At the r2SCAN-L level, HgPtF6 [R-3] shows a theoretical band gap of 2.06 eV. According to v2-sregTM, Sn₂S₃Te [P3m1, trigonal] has a theoretical band gap of 0.00 eV. At the HSEsol level, BaCaTi₂O₆ [Cm, monoclinic] shows a theoretical band gap of 3.45 eV. At the r2SCAN+D3(BJ) level, C₁₁H₁₅CuCl₂N₂O₂ [P1, triclinic] (pressurized to 2 GPa) shows a theoretical band gap of 0.69 eV.